DFT results

compound  case  method  remark  surface segregation energy from a substitutional site in bulk Mo, solute left at its as-cleaved site (negative if bound) [eV]
Fe at the Σ9 (114)[1-10] symmetric tilt grain boundary in bcc Mo  one solute atom per 0.84 nm²  r2SCAN  not checked against measurements  -0.81